DFT results

| Formula | Space group | System | Functional | Remark | σ_p (direct multiphonon, 300 K, q = +3) [cm²] |
|---|---|---|---|---|---|
| monoclinic HfO2 | P21/c | Te on O's site, on the O site with 4 Hf neighbours at a mean 2.20 Å, net spin 0 μB at charge +4 and 1 μB at charge +3 | r²SCAN + one-dimensional multiphonon theory with HSE06 coupling | it has rearranged away from the named sites; one charge is never the lowest (negative U); an unsure charge correction; the host also self-traps holes; the repulsion is overstated; such values missed their lab check badly, and real capture can be far faster | 9.1e-24 |